Calculated properties

| compound | case | functional | remark | log10 of the permeation coefficient in mol/(m·s·Pa) (low-pressure limit, 25 °C, median of 5 cells) | log10 of the permeation coefficient in mol/(m·s·Pa) (low-pressure limit, 200 °C, median of 5 cells) | log10 of the permeation coefficient in mol/(m·s·Pa) (low-pressure limit, 400 °C, median of 5 cells) | log10 of the permeation coefficient in mol/(m·s·Pa) (low-pressure limit, 900 °C, median of 5 cells) |
|---|---|---|---|---|---|---|---|
| a-SiO₂ | one triplet O2 molecule | transition-state theory on r²SCAN on r²SCAN+rVV10 geometries | not checked against measurements; a learned potential made the glass; the search can miss sites where the gas takes an electron or reacts; uncertain by an order of magnitude or more | -28.2 | -23.5 | -21.0 | -18.4 |